formula  symmetry  functional  modulus of rigidity [GPa]  Young's modulus of elasticity [GPa]  Poisson ratio  ρ [g/cm3]  bulk modulus of elasticity [GPa]  A^U
tetragonal Mn₂LaBaS₅  P4/mmm, no. 123  DFT-r2SCAN  25.2  66.6  0.32  4.38  59.3  1.4
orthorhombic TiTeSe₄  Imma, no. 74  r2SCAN+rVV10  23.3  57.9  0.24  5.28  37.2  0.56
tetragonal Ag₂PrSi₂  I4/mmm, no. 139  DFT-r2SCAN  60.9  152  0.25  7.09  101  0.21
orthorhombic RuZnSr₂O₅  Cmc2₁, no. 36  DFT-r2SCAN  50.7  129  0.27  5.94  91.8  1.1
tetragonal Al₅CrY  P4/mmm, no. 123  DFT-r2SCAN  63.5  151  0.19  3.52  80.4  0.36
monoclinic In₅Ru₂Zr₄  P2/m, no. 10  DFT-r2SCAN  51.3  131  0.28  8.12  99.6  0.42
tetragonal SnPt₉Mg₂  P4/mmm, no. 123  DFT-r2SCAN  79.5  212  0.33  17.1  212  0.33
tetragonal Ga₄RuNi₃Y₂  P4̄m2, no. 115  DFT-r2SCAN  40.7  110  0.35  7.43  126  0.29
C14 Laves phase Tc₂Er  -  DFT-r2SCAN  12.5  36.5  0.47  11.2  183  4.2
Pd6AuZn2  Fmmm  DFT-r2SCAN  44.7  123  0.38  12  167  3.4
trigonal Al₂ScGe₂  P3̄m1, no. 164  DFT-r2SCAN  38.7  100  0.29  4.23  81.4  0.92
Ti6NbMo2  P-3m1  DFT-r2SCAN  37.1  102  0.38  6.31  139  0.78
tetragonal SnAlPd₆  P4/mmm, no. 123  DFT-r2SCAN  49.7  136  0.37  10.7  173  1.8
monoclinic Au₅Pd₂La₅  C2/m, no. 12  DFT-r2SCAN  18.2  50.5  0.39  10.2  76.0  0.58
Ca2RhCu3Ge4  P-4m2  DFT-r2SCAN  30.9  83.5  0.35  6.34  92.1  0.09
cubic PdCo₆Y₁₂  Im3̄, no. 204  DFT-r2SCAN  19.7  52.6  0.33  5.68  52.2  0.55